Rb2MgGeO4 (Pca21) by DFT-HSE06 -> enthalpy of formation -2.03 eV per atom
Ti3Nb2Al intermetallic (Cmmm, No. 65) by DFT-r2SCAN -> enthalpy of formation -0.14 eV per atom